DFT results

- In2GaAlP4 in R3m: HSE03 calculated band gap 1.53 eV; vs experiment: Al0.25Ga0.25In0.5P (alloy, F-43m): band gap = 2.25 eV (disordered alloy, at direct-indirect crossover composition)
- ordered In0.5Ga2.5BP4 in R3m, +0.8% uniaxial strain along [0001]: r2SCAN calculated band gap 0.26 eV